Simulation summary

orthorhombic Mo₅B₆ in Cmmm by r2SCAN → shear modulus 204 GPa, Young's modulus 505 GPa
monoclinic YBr₂Cl in C2/m by r2SCAN+rVV10 → shear modulus 6 GPa, Young's modulus 15 GPa
orthorhombic Sr₃CoNbO₇ in Aea2 by r2SCAN → shear modulus 68 GPa, Young's modulus 172 GPa
orthorhombic Na₂S in Pnma by r2SCAN+rVV10 → shear modulus 16 GPa, Young's modulus 41 GPa